Crystal; Symmetry; System; Theory; Result
CdHgSTe; P3m1; +2.4% uniaxial strain along [0001]; PBEsol; "energy relative to the unstrained cell 3.049 meV/atom; uniaxial stress, positive in tension 1.464 GPa"
ordered Ta0.5Nb1.5VN3; P3m1; +0.75% (0001) biaxial strain; MACE-MPA-0 (machine-learned potential); "energy relative to the unstrained cell 2.313 meV/atom; mean in-plane stress, positive in tension 4.749 GPa"
ordered Ga0.5Al0.5N; Cm; +1% (100) biaxial strain; PET-OMat-S (machine-learned potential); "energy relative to the unstrained cell 2.530 meV/atom; mean in-plane stress, positive in tension 3.559 GPa"
Fe2Co; R32; -0.75% biaxial strain in the (0001) plane; PET-MAD-S 1.6 (machine-learned potential); "energy relative to the unstrained cell 2.088 meV/atom; mean in-plane stress, positive in tension -4.588 GPa"